Computed values

IrB3S3 (R-3, No. 148) | HSE06 | calculated Eg 2.65 eV